Computed values

When the recoil ejection of Ga(OH) from the surface of OH/H-terminated GaAs(110) surface, with one OH atop every topmost Ga and one H atop every topmost As (surface-normal impulse toward the vacuum on all of Ga(OH), linked to the slab by 3 Ga–As bonds, its Ga located 1.94 Å below the uppermost atom, 1.35 nm² cell at 0 K) is calculated with r²SCAN molecular dynamics (remark: not checked against measurements), the outward translational energy of desorbed Ga(OH) (estimated, 7.869 eV recoil) is 2.19 eV.